Within RPBE, the HF/IrO2(110) adsorption system with a bare substrate (coverage 0.83 per nm², reacted: split into F (on Ir) and H (on O), 1 F-H bond opened) (remark: the thin slab distorts) is found to have a shortest F(adsorbate)-Ir(surface) bond length of 1.96 Å.